## cubic CuFe4Hf (space group F-43m)
GGA-PBEsol results
mean density of states in a window of roughly ±0.2 eV centred on EF: 1.018 states/eV per atom
spin polarization around the Fermi energy: -14.84 %
Hill shear modulus: 98.81 GPa
Hill-averaged Young's modulus: 252.1 GPa
stiffness matrix element C11: 296.3 GPa
stiffness matrix element C12: 133.0 GPa

## trigonal Ag2Au7 (space group P-31m)
r²SCAN results
mean density of states in a window of roughly ±0.2 eV centred on EF: 0.244 states/eV per atom